{"compound": "LaFeCuAl5", "space_group": "Imm2", "system": "+4.5% shear strain between [001] and [010]", "method": "HSE06", "density of states within about 0.2 eV of the Fermi level [states/eV per atom]": 0.338, "energy relative to the unstrained cell [meV/atom]": 6.161, "shear stress [GPa]": 2.507}
{"compound": "TaNi7", "space_group": "Fm-3m", "system": "-3% uniaxial strain along [110]", "method": "PBEsol", "density of states within about 0.2 eV of the Fermi level [states/eV per atom]": 1.290, "energy relative to the unstrained cell [meV/atom]": 9.611, "uniaxial stress, positive in tension [GPa]": -9.662}
{"compound": "TaSbRh6", "space_group": "P4/mmm", "system": "-2.4% uniaxial strain along [110]", "method": "rMS-RPBEl", "density of states within about 0.2 eV of the Fermi level [states/eV per atom]": 0.546}
{"compound": "Pt3Si", "space_group": "C2/m", "system": "-3% biaxial strain in the (100) plane", "method": "TM", "density of states within about 0.2 eV of the Fermi level [states/eV per atom]": 0.302}